First-principles data

Calculations on a superlattice built from repeated rutile TiO2/GeO2 (110) bilayers (1 and 3 cation planes in turn, stress-free, space group Pmmm, the ideal rutile cell's axes a ≤ b) with r2SCAN+rVV10 (remark: this method missed its lab check; functionals disagree on whether it's polar; undoped rutile TiO2 comes out much too soft) yield a frequency of the soft mode polarized along a of 280 cm⁻¹, a b-axis soft-mode frequency of 280 cm⁻¹, a polar soft-mode frequency ωSM along c of 42 cm⁻¹, a soft-mode fraction of the ionic dielectric constant along a of 0.18, a soft-mode dielectric strength normalised to the sum over all polar phonons (E ∥ b) of 0.18 and a relative weight of the soft mode in the phonon part of the permittivity (E ∥ c) of 0.89.

With LDA on r2SCAN+rVV10 geometries, we obtain for bulk anatase (I41/amd) TiO2 (remark: not checked against measurements; these methods wrongly put other TiO2 phases below rutile) a total energy referenced to the bulk rutile structure (space group P42/mnm) of -35.8 meV per cation.